Computed values

crystal, space group, case, method, remark, bulk modulus [GPa], expt.
ScZrPd4, F-43m, -, PET-OMat-S (machine-learned potential), -, 148, -
GaInSb2, "P3m1, #156", -, LDA, -, 50, -
cinnabar-type cadmium telluride, -, -, LDA, -, 23, CdTe (F-43m): bulk modulus 42.1 GPa
In2AsSb, P-4m2, -, PBE, -, 43, -
SnSSe, P-3m1, -, PBE+D3(BJ), -, 35, -
GaTlF4, "I-4m2, #119", -, r2SCAN, -, 27, -
Ba2PdWO6, Fm-3m, on the lattice of Ba2NiWO6, PBEsol, -, 204, -
SnGe2N4, "R3m, #160", -, PET-MAD-S 1.6 (machine-learned potential), -, 212, -
InSc2YN4, "P2/m, #10", -, PBE, -, 175, -
PbCNi3, "Pm-3m, #221", constrained to the MgCNi3 lattice, PBE, -, 261, -
RuNbSr2O6, "C2/m, #12", -, MACE-MPA-0 (machine-learned potential), -, 153, -
CaZn2AsBi, "P3m1, #156", -, PET-OMAD-S (machine-learned potential), -, 49, -
YPbPS, P4/mmm, -, PBE, -, 70, -
rock-salt cobalt monohydride, -, -, r2SCAN, -, 216, -
CrWNbN3, "P3m1, #156", -, MACE-MPA-0 (machine-learned potential), not the ground state, 340, -
bct tin, "I4/mmm, #139", -, PBE, -, 47, "bulk modulus 56.65 GPa (body-centered tetragonal, high-pressure phase, extrapolated to zero pressure, diamond anvil XRD)"
Nb4CN3, Pmmm, -, SevenNet-0 (machine-learned potential), -, 295, -
GeSiC2, "P63mc, #186", -, PBE, -, 192, -
SnZr3Ba4O12, "P4/mmm, #123", -, PBEsol, -, 160, -
CrNb4CN4, "R3m, #160", -, PET-OMat-S (machine-learned potential), -, 240, -
Ti2NbHfO8, "Cmm2, #35", -, MACE-MPA-0 (machine-learned potential), -, 172, -
PbCdSi2O7, "C2, #5", -, SevenNet-0 (machine-learned potential), -, 118, -
Pt2CoFe, "F-43m, #216", -, EAM (force field), -, 256, -
face-centered cubic ruthenium, -, -, rev-vdW-DF2, -, 326, Ru (P63/mmc): bulk modulus 320.8 GPa (300 K)
Ca3Ba, "Fm-3m, #225", -, PBE, -, 17, -
cesium-I, -, -, vdW-DF, -, 7, bulk modulus 2.1 GPa (bcc)
Ag2AlGaTe4, I-4, -, PET-OMAD-S+D3(BJ) (machine-learned potential), -, 53, -
L12 Pd3Au, Pm-3m, -, PBE, -, 162, -
Pb2Ge2SeTe3, "Pmmm, #47", -, MACE-MPA-0 (machine-learned potential), -, 45, -
1T-titanium diselenide, -, -, optB88-vdW, -, 35, -
PtCsRbI6, "F-43m, #216", -, PET-OMat-S (machine-learned potential), -, 9, -
Sc2Sn2O7, Fd-3m, -, MACE-MPA-0 (machine-learned potential), -, 204, -